With r²SCAN, harmonic, we obtain for trigonal Fr<sub>2</sub>CsH<sub>3</sub> in P-3m1 a r2SCAN rms vibrational amplitude of H per Cartesian direction at 298 K of 0.240 angstrom.